Calculated properties

PBEsol on HSE06 geometries gives Zr in an interstitial position (Zr_i) in Si-I (charge 0, spin 1, about C3v symmetry, nucleus: Si with 4 Si at 2.34 to 2.47 Å and 1 Zr at 2.78 Å, 2.78 Å from the atom with the most spin, mean of 3 alike) (remark: the ground state is unsure; not fully relaxed) an integrated spin magnetization in the atom's Voronoi volume of 0.100 electrons.